Calculated properties

formula; space group; system; method; result
Ba2CuTeO6; C2/m; neutral Ba vacancy (12-fold site), 40-atom cell; hybrid DFT (HSE06); "computed HOMO-LUMO gap 1.096 eV; cell spin magnetic moment 4 μ_B; highest spin moment of any atom 0.954 μ_B"
triclinic Al4GaInSb6; P1; Ge-for-Al substitution (Ge_Al) (site 3 of 4), 1 in 8; rev-vdW-DF2; computed HOMO-LUMO gap 0.000 eV
Sc2SSe2; Immm; As substituting for Se, 4.17% As; DFT (LDA); computed HOMO-LUMO gap 0.000 eV
triclinic SbBrCl3; P1; neutral Cl vacancy (V_Cl) (site 4 of 6), 30-atom cell; RS-DDH; "computed HOMO-LUMO gap 2.034 eV; cell spin magnetic moment 1 μ_B; highest spin moment of any atom 0.199 μ_B"